Computed values

| Formula | Space group | System | Functional | Remark | γ_surf [J/m2] |
|---|---|---|---|---|---|
| LaZrCu | Cmcm | (001) surface, 7.4 Å film | SOGGA | doubtful: it includes the strain energy of another functional's geometry | 1.36 |